Computed values

We ran r2SCAN on S substituting for O in monoclinic hafnium(IV) oxide (most favourable atomic arrangement for each defect charge) (remark: not checked against measurements) and found that its minimum eigenvalue of the elastic dipole tensor P(q = +2), electron chemical potential at the VBM (positive for a defect that expands the host) is 4.0 eV, its P_2 (principal elastic dipole components ordered P_1 ≤ P_2 ≤ P_3, positive = expansive), q = +2, E_F = E_VBM is 11.1 eV and its largest principal value of the elastic dipole tensor in charge state +2 with the Fermi level at the VBM (positive for lattice expansion) is 18.3 eV.

We ran harmonic transition-state theory on optB88-vdW//rev-vdW-DF2 on surface decomposition of HCHO* to HCO* + H* on the Si termination of TiSi₂(111) in the C54 phase (remark: the same calculation in rev-vdW-DF2 missed its lab check on barriers) and found that its log10 of the rate constant of the forward reaction in s⁻¹ at 200 °C is 3.9, its log10 of the rate constant of the forward reaction in s⁻¹ at 300 °C is 5.5, its log10 of the rate constant of the forward reaction in s⁻¹ at 400 °C is 6.6, its 300 °C reverse rate constant per site at unit coverages, log10(k/s⁻¹) is 6.7 and its log10 of the probability of reaction per surface impingement from the gas at 300 °C is -0.1.

When N on O's site next to a vacancy of O in InGaZnO4 in P2/m (with its cations ordered, on the O site with 2 Ga + 2 Zn neighbours at a mean 2.03 Å and the O site with 3 In + 1 Zn neighbours at a mean 2.12 Å, net spin 0 μB at charge +3 and 1 μB at charge +2) is calculated with HSE06 (remark: one charge is never the lowest (negative U); a lower electronic state was found; the pair isn't bound at some charges; an unsure charge correction; one vibration describes it poorly; from an extrapolated curve; such values missed their lab check), the S (q = +2, from the q = +3 geometry) is 140.

We ran r²SCAN+rVV10 on rescaled rev-vdW-DF2 geometries on Ge in place of one Co atom in the top plane of the ferromagnetic Co(0001) surface (remark: the same calculation in rev-vdW-DF2 missed its lab check on pure metals) and found that its formation energy of substitutional Ge on the Co site, referenced to solid Ge and ferromagnetic solid Co is -1.24 eV and its segregation energy ΔE_seg referenced to a like site 4.0 Å beneath the surface (negative values favour this site) is -1.10 eV.

When LuPdGa₂ in Cmcm (r2SCAN-optimized geometry with lattice parameters a < c < b) is calculated with r²SCAN with spin–orbit coupling + Boltzmann transport with a constant mean free path (remark: the same calculation in r2SCAN missed its lab check), the effective carrier density derived from the magnitude of the averaged Hall coefficient at 295 K is 1.53 ×10²² cm⁻³ and the Hall mobility per nanometre of carrier mean free path (T = 295 K) is 2.65 cm²/(V s).

When the gas-phase dissociative electron attachment e⁻ + SnCl2(OH)2 → SnCl2(OH)⁻ + OH is calculated with CCSD(T)//ωB97X-D3(BJ) (remark: not checked against measurements), the thermodynamic threshold (T = 0 K) is -0.09 eV.

We ran HSE06 on r²SCAN geometries on interstitial copper atom at a pure-edge Lomer dislocation in elemental silicon in Fd3̄m (Burgers vector 1/2⟨110⟩, line along ⟨110⟩, glide plane (001), core structure: 5/7 ring, one defect per 15.4 Å of line) (remark: not checked against measurements; the crystal between the cell's cores is strongly sheared) and found that its thermodynamically stable defect charge state at the core, midgap Fermi level is 1 e, its equilibrium charge state q in the bulk for E_F = E_VBM + E_g/2 is 1 e, its Fermi level above the bulk VBM at which the defect at the core changes between charge states +1 and 0 is 0.73 eV, its Fermi level above the bulk VBM at which the defect at the core changes between charge states 0 and -1 is 0.87 eV and its charge transition level ε(+1/0) in the bulk, relative to the VBM is 1.05 eV.

We ran optB88-vdW on rev-vdW-DF2 geometries on an ordered monolayer of the thiol C8H18S (R-SH → RS* + ½ H2, R = octyl) on (111) face of bare iridium (Γ = 3.93 molecules nm⁻², 1/cell) (remark: this kind of calculation missed its lab check; such changes were mostly too negative; noisy by about 0.05 eV) and found that its work function shift relative to the uncoated surface is -1.95 eV.

When the reaction Si-O + HF → Si-F + H-O of one molecule with one Si-O bond in amorphous-phase MgSiO₃ (one representative site: d(Si–O) = 1.62 Å, attacked Si neighbors 4 O, leaving O neighbors 1 Si + 2 Mg, ∠Si–O–X = 98°, 130° from this bond) is calculated with r²SCAN+rVV10 (remark: barely checked against measurements; a learned potential made the glass; other bonds change too; probably about 0.2 eV too low, to judge by coupled cluster on molecules; the search is unsure in glasses with a metal; the highest of 2 saddles; includes the molecule's move from another atom, where it may react more easily), the E_act with respect to the molecule's most favorable state next to the bond is 2.54 eV.

When the gas-phase reaction SnH3(nPr) → SnH3 + nPr is calculated with r²SCAN-D4//PBE0-D3(BJ), the ΔH_diss(298 K) of the bond is 244.0 kJ mol⁻¹.

When an isolated pair of neutral P and Ba atoms (lowest electronic state found) is calculated with scalar-relativistic r²SCAN, the energy gap between the two lowest electronic configurations found at 1.4 Å is 0.44 eV, the energy gap between the two lowest electronic configurations found at 1.5 Å is 0.77 eV and the energy gap between the two lowest electronic configurations found at 2.4 Å is 0.50 eV.

When the gas-phase dissociative ionization e⁻ + MoO(OMe) → Mo(OMe) + O⁺ + 2 e⁻ is calculated with r²SCAN-D4//ωB97X-D3(BJ) (remark: not checked against measurements), the thermodynamic threshold (T = 0 K) is 20.46 eV.

We ran LDA on Lu-substituted wurtzite AlN (8.33% cation-site substitution) ((0001) monodomain film, in-plane biaxial strain +2%, a single quasi-random Al₄₄Lu₄N₄₈ configuration) (remark: not checked against measurements) and found that its elastic stiffness C11 is 331 GPa, its elastic stiffness C12 is 122 GPa, its elastic stiffness C13 is 118 GPa, its elastic stiffness C33 is 264 GPa and its elastic stiffness C44 is 117 GPa.

We ran r²SCAN+rVV10 on TiO₂:Al (rutile, 2 Al_Ti + 1 V_O in 8 f.u.) (epitaxial (110) film at a biaxial strain of +2%, most stable of the arrangements tested, Cm phase, in the ideal rutile frame with a ≤ b) (remark: not checked against measurements; undoped rutile TiO2 comes out much too soft; includes local shifts around the defects) and found that its average polar displacement of Ti along a is 0.022 Å, its average Ti polar off-centering along b is 0.022 Å and its average polar shift of Ti in the c direction is 0.096 Å.

When the gas-phase reaction [SnF2]2 → 2 SnF2 is calculated with a collision-limit estimate on ωB97M(2)//PBE0-D3(BJ) (remark: not checked against measurements), the log10 of the upper limit to the high-pressure-limit rate constant (s⁻¹) at 200 °C is 1.1, the log10 of the upper limit to the high-pressure-limit rate constant (s⁻¹) at 300 °C is 4.1 and the log10 of the upper limit to the high-pressure-limit rate constant (s⁻¹) at 400 °C is 6.1.

We ran r2SCAN on an O atom (neighbours Ga at 1.83 Å (which has 4 O), Ga at 1.91 Å (5 O), In at 2.07 Å (6 O)) in amorphous In-Ga-Zn-O (In:Ga:Zn = 2:1:1) (no defects, quench #6) (remark: not checked against measurements; a learned potential made the glass) and found that its initial-state oxygen 1s core-electron binding energy minus its mean value in the film without defects is 0.29 eV.